Crystal & Space group & Case & Theory & Remark & Result \\
\hline
Pt4Ni2Ge3 & Amm2 & +1% uniaxial strain along [001] & PBEsol & doubtful & maximum distance from Ge to its first-shell neighbors 2.688 angstrom \\
Ge$_4$HfNb & F222 & under biaxial strain of +3% in the (001) plane & PBE & - & maximum distance from Ge to its first-shell neighbors 3.459 angstrom; strain perpendicular to the (001) plane -1.306 % \\
GeN$_4$SiZn$_2$ & P2$_1$ & uniaxial [100] strain of -2% & PBE & - & maximum distance from Ge to its first-shell neighbors 1.870 angstrom; average Poisson strain 0.491 % \\
sodium germanate & Cmc2$_1$ & at p = 15 GPa & r2SCAN & - & maximum distance from Ge to its first-shell neighbors 1.814 angstrom; (V − V$_0$)/V$_0$ -15.93 % \\